DFT results

Crystal	Case	Method	Remark	Initial-state In 1s core-level binding energy shift relative to the In average in the defect-free film [eV]	Initial-state In 1s core-level binding energy shift relative to the same atom in the defect-free structure [eV]
amorphous InGaZnO4	In atom (bonded to 6 O; 2.59 Å from the defect) at interstitial H (charge +1; as a hydroxyl; nearest metals Zn at 2.2 Å, In at 2.5 Å, In at 2.6 Å, Ga at 2.6 Å and In at 2.7 Å)	r2SCAN	not checked against measurements; a learned potential made the glass; without the cell's charged background, about 0.2 eV higher per unit of positive charge; with the core hole its sign may differ	-0.17	0.42